DFT results

- PtCoGeSi [P21/m, No. 11]: DFT-PBEsol calculated density 10.71 g/cm3, avg. NN distance r_NN 2.341 Å, unit-cell edge length a 5.261 Å, length of lattice vector b 3.476 Å, lattice parameter c 6.013 Å, lattice parameter β (conventional cell) 90.43 degrees
- CoPtAl2 [P3m1]: DFT-PBEsol calculated density 9.188 g/cm3, avg. NN distance r_NN 2.479 Å, unit-cell edge length a 2.802 Å, lattice parameter c 24.56 Å, ⟨d_NN⟩ (Pt site, 12-fold coordination) 2.744 Å
- Hf2GeSiO8 [R3m, No. 160]: DFT-PBE calculated density 3.312 g/cm3, avg. NN distance r_NN 1.730 Å, unit-cell edge length a 5.915 Å, lattice parameter c 29.08 Å, ⟨d_NN⟩ (Hf site, 4-fold coordination) 1.936 Å
- Sc3InO4Se2 [Amm2, No. 38]: DFT-PBEsol calculated density 5.247 g/cm3, avg. NN distance r_NN 2.262 Å, unit-cell edge length a 5.133 Å, length of lattice vector b 5.129 Å, lattice parameter c 11.34 Å, ⟨d_NN⟩ (Sc site, 4-fold coordination) 2.054 Å
- Al2MnAg [P4/mmm, No. 123]: DFT-PBE calculated density 6.063 g/cm3, avg. NN distance r_NN 2.636 Å, unit-cell edge length a 2.800 Å, lattice parameter c 7.574 Å, ⟨d_NN⟩ (Ag site, 12-fold coordination) 2.872 Å
- SnZrO3 [P4mm]: DFT-r2SCAN calculated density 5.916 g/cm3, avg. NN distance r_NN 2.097 Å, unit-cell edge length a 4.081 Å, lattice parameter c 4.347 Å, ⟨d_NN⟩ (Sn site, 4-fold coordination) 2.428 Å
- InB3N4 [P-6m2]: rVV10 calculated density 3.328 g/cm3, avg. NN distance r_NN 1.716 Å, unit-cell edge length a 2.971 Å, lattice parameter c 13.27 Å, ⟨d_NN⟩ (In site, 3-fold coordination) 1.716 Å
- Ni2AlO4 [I41/amd, No. 141]: DFT-PBE (remark: not the ground state) calculated density 5.073 g/cm3, avg. NN distance r_NN 1.864 Å, unit-cell edge length a 5.712 Å, lattice parameter c 8.362 Å, ⟨d_NN⟩ (Ni site, 6-fold coordination) 2.018 Å
- Ta3WHfC5 [Imm2]: DFT-PBEsol calculated density 14.55 g/cm3, avg. NN distance r_NN 2.209 Å, unit-cell edge length a 3.142 Å, length of lattice vector b 4.451 Å, lattice parameter c 15.75 Å, ⟨d_NN⟩ (Hf site, 6-fold coordination) 2.250 Å
- 6H-SiC [P63mc], started as P63mc: DFT-PBE calculated density 3.156 g/cm3, avg. NN distance r_NN 1.898 Å, unit-cell edge length a 3.100 Å, lattice parameter c 15.21 Å, minimum nearest-neighbour distance for Si 1.897 Å; vs expt.: density = 3.2 g/cm³ (α (6H)), a = 3.08, c = 15.12 Å (6H, 298 K)
- VReSe4 [P-6m2, No. 187]: rev-vdW-DF2 calculated density 7.714 g/cm3, avg. NN distance r_NN 2.508 Å, unit-cell edge length a 3.337 Å, lattice parameter c 12.35 Å, ⟨d_NN⟩ (V site, 6-fold coordination) 2.489 Å
- SiWO5 [I4mm, No. 107]: DFT-r2SCAN calculated density 4.700 g/cm3, avg. NN distance r_NN 1.713 Å, unit-cell edge length a 4.916 Å, lattice parameter c 8.536 Å, ⟨d_NN⟩ (Si site, 5-fold coordination) 1.702 Å